tetragonal PtRhCuAl3 (I4/mmm, no. 139) was studied in r²SCAN+SOC (remark: doubtful: the cell and its end members may not have kept one structure), where its energy of mixing ΔE_mix (reference states: Rh2CuAl3 and Pt2CuAl3, both in space group P4/mmm) equals 7.865 meV atom⁻¹.
Within PBEsol, tetragonal PtRh3Cu2Al6 (I4mm, no. 107) (remark: doubtful: the cell and its end members may not have kept one structure) is found to have an energy of mixing ΔE_mix (reference states: Rh2CuAl3 and Pt2CuAl3, both in space group P4/mmm) of 4.521 meV atom⁻¹.